- a-InGaZnO4, In atom (with a share of the trapped electrons; neighbours O at 2.13, 2.16, 2.16 and 2.37 Å; nearest metal Zn at 2.58 Å; 4.56 Å from the defect) at interstitial H (charge -1; as a hydroxyl; nearest metals Ga at 2.5 Å, Ga at 2.5 Å, Zn at 2.6 Å, Zn at 3.0 Å and In at 3.3 Å): LAK on r2SCAN geometries (remark: such values missed their lab check, which had only other elements; a learned potential made the glass; it may ionize in a larger cell; metals trap two of the electrons, and in HSE06 such forms are almost never as stable as charge +1; includes a lasting rearrangement of the glass) nuclear quadrupole interaction constant C_Q(¹¹⁵In) -249 MHz, electric field gradient asymmetry parameter 0.78
- amorphous 4:1:1 indium-gallium-zinc oxide, In atom (neighbours O at 2.00, 2.06, 2.14, 2.16 and 2.40 Å; nearest metal In at 3.04 Å; 2.34 Å from the defect) at an O vacancy (charge +2; the missing O was bonded to 1 In, 1 Ga and 2 Zn; nearest metals In at 2.3 Å, Zn at 2.4 Å, Zn at 2.5 Å, Ga at 3.1 Å and Zn at 3.2 Å): r2SCAN (remark: such values missed their lab check, which had only other elements; a learned potential made the glass; includes a lasting rearrangement of the glass) nuclear quadrupole interaction constant C_Q(¹¹⁵In) -386 MHz, electric field gradient asymmetry parameter 0.76
- amorphous 2:2:1 indium-gallium-zinc oxide, In atom (bonded to 6 O; 3.38 Å from the defect) at interstitial H (charge -1; as a hydroxyl; nearest metals Ga at 2.3 Å, In at 2.6 Å, In at 2.7 Å, Ga at 2.7 Å and In at 2.9 Å): r2SCAN (remark: such values missed their lab check, which had only other elements; a learned potential made the glass; the structure isn't a minimum in HSE06; metals trap two of the electrons, and in HSE06 such forms are almost never as stable as charge +1) nuclear quadrupole interaction constant C_Q(¹¹⁵In) 149 MHz, electric field gradient asymmetry parameter 0.33
- a-In2O3, In atom (bonded to 6 O; 2.92 Å from the defect) at interstitial H (charge -1; as H on metal; nearest metals In at 1.9 Å, In at 2.0 Å, In at 2.9 Å, In at 3.0 Å and In at 3.2 Å): HSE06 on r2SCAN geometries (remark: such values missed their lab check, which had only other elements; a learned potential made the glass; usually not the lowest form at this charge; the sign means little, as η is near 1) nuclear quadrupole interaction constant C_Q(¹¹⁵In) 166 MHz
- amorphous In-Ga-Zn oxide (In:Ga:Zn = 2:1:2), In atom (bonded to 6 O; 3.94 Å from the defect) at an O vacancy (charge 0; the missing O was bonded to 2 Ga and 1 Zn; nearest metals Ga at 1.4 Å, Ga at 1.7 Å, Zn at 2.0 Å, Zn at 3.0 Å and In at 3.2 Å): LAK on r2SCAN geometries (remark: such values missed their lab check, which had only other elements; a learned potential made the glass) nuclear quadrupole interaction constant C_Q(¹¹⁵In) -160 MHz
- amorphous 1:3:2 indium-gallium-zinc oxide, In atom (bonded to 4 O and 1 H; to 5 O without the defect; 2.00 Å from the defect) at an O vacancy holding one H (charge +1; as H on metal; the missing O was bonded to 1 In and 2 Ga; nearest metals Ga at 1.8 Å, In at 2.1 Å, Ga at 2.8 Å, Ga at 3.2 Å and Ga at 3.2 Å): r2SCAN (remark: such values missed their lab check, which had only other elements; a learned potential made the glass) nuclear quadrupole interaction constant C_Q(¹¹⁵In) -140 MHz, electric field gradient asymmetry parameter 0.76
- amorphous In-Ga-Zn oxide (In:Ga:Zn = 3:1:1), In atom (with a share of the trapped electrons; neighbours O at 2.15, 2.15 and 2.38 Å; nearest metal In at 3.22 Å; 2.46 Å from the defect) at an O vacancy holding one H (charge -1; as H on metal; the missing O was bonded to 2 In and 1 Ga; nearest metals Ga at 1.9 Å, In at 2.2 Å, In at 2.5 Å, In at 3.5 Å and In at 3.7 Å): r2SCAN (remark: such values missed their lab check, which had only other elements; a learned potential made the glass; it may ionize in a larger cell; metals trap two of the electrons, and in HSE06 such forms are almost never as stable as charge +1; the sign means little, as η is near 1) nuclear quadrupole interaction constant C_Q(¹¹⁵In) -277 MHz, electric field gradient asymmetry parameter 1
- amorphous In-Ga-O with In:Ga = 1:2, In atom (bonded to 6 O; 3.95 Å from the defect) at interstitial H (charge -1; as H on metal; nearest metals In at 1.8 Å, Ga at 2.1 Å, Ga at 3.1 Å, Ga at 3.4 Å and Ga at 3.7 Å): HSE06 on r2SCAN geometries (remark: such values missed their lab check, which had only other elements; a learned potential made the glass; usually not the lowest form at this charge) nuclear quadrupole interaction constant C_Q(¹¹⁵In) 97 MHz
- amorphous In-Ga-O with In:Ga = 3:1, In atom (bonded to 6 O at 2.11 to 2.43 Å), defect-free, quenched sample 3: r2SCAN (remark: such values missed their lab check, which had only other elements; a learned potential made the glass) nuclear quadrupole interaction constant C_Q(¹¹⁵In) 223 MHz, electric field gradient asymmetry parameter 0.51
- amorphous In-Zn-O with In:Zn = 1:1, In atom (bonded to 5 O; 2.83 Å from the defect) at interstitial H (charge -1; as H on metal; nearest metals Zn at 1.7 Å, Zn at 1.8 Å, In at 2.8 Å, Zn at 2.9 Å and Zn at 3.1 Å): HSE06 on r2SCAN geometries (remark: such values missed their lab check, which had only other elements; a learned potential made the glass; usually not the lowest form at this charge; the sign means little, as η is near 1) nuclear quadrupole interaction constant C_Q(¹¹⁵In) -182 MHz
- amorphous In-Zn oxide (In:Zn = 1:3), In atom (bonded to 6 O at 2.12 to 2.30 Å) (the higher in coupling of 2 such), defect-free, quenched sample 3: HSE06 on r2SCAN geometries (remark: such values missed their lab check, which had only other elements; a learned potential made the glass) nuclear quadrupole interaction constant C_Q(¹¹⁵In) 167 MHz
- amorphous 2:1:3 indium-gallium-zinc oxide, In atom (bonded to 5 O; 3.42 Å from the defect) at an O vacancy holding one H (charge -1; as H on metal; the missing O was bonded to 1 In, 1 Ga and 2 Zn; nearest metals In at 1.9 Å, Ga at 1.9 Å, Zn at 2.4 Å, Zn at 2.4 Å and Zn at 3.4 Å): r2SCAN (remark: such values missed their lab check, which had only other elements; a learned potential made the glass; it may ionize in a larger cell; metals trap two of the electrons, and in HSE06 such forms are almost never as stable as charge +1) nuclear quadrupole interaction constant C_Q(¹¹⁵In) 257 MHz, electric field gradient asymmetry parameter 0.38
- amorphous 3:1:2 indium-gallium-zinc oxide, In atom (bonded to 6 O; 3.03 Å from the defect) at interstitial H (charge +1; as a hydroxyl; nearest metals Zn at 2.2 Å, Ga at 2.5 Å, Ga at 2.8 Å, Zn at 2.8 Å and In at 3.0 Å): HSE06 on r2SCAN geometries (remark: such values missed their lab check, which had only other elements; a learned potential made the glass) nuclear quadrupole interaction constant C_Q(¹¹⁵In) -301 MHz
- amorphous 4:2:3 indium-gallium-zinc oxide, In atom (bonded to 5 O; 3.77 Å from the defect) at an O vacancy (charge 0; the missing O was bonded to 3 In and 1 Zn; nearest metals In at 1.7 Å, In at 2.1 Å, Zn at 2.4 Å, In at 2.7 Å and Zn at 3.1 Å): HSE06 on r2SCAN geometries (remark: such values missed their lab check, which had only other elements; a learned potential made the glass; it may ionize in a larger cell; the sign means little, as η is near 1) nuclear quadrupole interaction constant C_Q(¹¹⁵In) 174 MHz
- amorphous In-Zn-O with In:Zn = 2:1, In atom (bonded to 6 O at 2.13 to 2.27 Å), defect-free, quenched sample 2: LAK on r2SCAN geometries (remark: such values missed their lab check, which had only other elements; a learned potential made the glass) nuclear quadrupole interaction constant C_Q(¹¹⁵In) 151 MHz
- amorphous 2:1:1 indium-gallium-zinc oxide, In atom (bonded to 6 O at 2.08 to 2.31 Å), defect-free, quenched sample 3: r2SCAN with semicore states (remark: such values missed their lab check, which had only other elements; a learned potential made the glass) nuclear quadrupole interaction constant C_Q(¹¹⁵In) 153 MHz
- amorphous 10:1:1 indium-gallium-zinc oxide, In atom (bonded to 5 O; 3.28 Å from the defect) at an O vacancy (charge +2; the missing O was bonded to 3 In and 1 Zn; nearest metals In at 2.5 Å, In at 2.5 Å, In at 2.6 Å, Zn at 2.7 Å and In at 3.3 Å): r2SCAN (remark: such values missed their lab check, which had only other elements; a learned potential made the glass) nuclear quadrupole interaction constant C_Q(¹¹⁵In) 145 MHz, electric field gradient asymmetry parameter 0.47
- amorphous 5:1:6 indium-gallium-zinc oxide, In atom (bonded to 6 O at 2.12 to 2.32 Å), defect-free, quenched sample 3: LAK on r2SCAN geometries (remark: such values missed their lab check, which had only other elements; a learned potential made the glass) nuclear quadrupole interaction constant C_Q(¹¹⁵In) 182 MHz